{"formula": "m-ZrO2", "case": "Sc–H complex (Sc(Zr)–H(i)), charge -1, spin 1/2, about C1 symmetry, nucleus: Zr with 7 O at 2.13 to 2.26 Å, with the most spin", "xc": "r2SCAN on HSE06 geometries", "remark": "this charge is never the stable one", "net spin within the atom's Voronoi cell [electrons]": 0.304}
{"formula": "α-Al2O3", "sg": "R-3c", "case": "Y on Al's site next to a vacancy of Al, charge 0, spin 1/2, about C1 symmetry, nucleus: Y with 7 O at 2.09 to 2.83 Å, part of the defect, 7.11 Å from the atom with the most spin", "xc": "HSE", "remark": "a lower, rearranged state exists", "net spin within the atom's Voronoi cell [electrons]": 0.000}
{"formula": "monoclinic HfO2", "sg": "No. 14", "case": "S–Cu complex (S(O)–Cu(i)), charge 0, spin 1/2, on the O site with 3 Hf at a mean 2.08 Å, about C1 symmetry, nucleus: Hf with 7 O at 2.03 to 2.29 Å, 4.4 Å from the atom with the most spin", "xc": "r2SCAN on HSE06 geometries", "remark": "this charge is never the stable one", "net spin within the atom's Voronoi cell [electrons]": 0.021}
{"formula": "4H-SiC", "sg": "No. 186", "case": "substitutional Be impurity at the C site, 4H polytype, charge -1, spin 1/2, on the quasi-cubic site of C, about Cs symmetry, nucleus: Si with 4 C at 1.89 to 1.91 Å, 3.15 Å from the atom with the most spin", "xc": "PBEsol on HSE06 geometries", "net spin within the atom's Voronoi cell [electrons]": 0.005}